Task: estimate the LDA result for Sb$_{2}$Se$_{2}$Te in R3m (+1.2% uniaxial strain along [1-100]).
Answer: energy relative to the unstrained cell 0.766 meV/atom and uniaxial stress, positive in tension 0.789 GPa

Q: What does PBEsol give for GaAl$_{2}$N$_{3}$ in P31m?
A: The volume is 10.8 Å³/atom.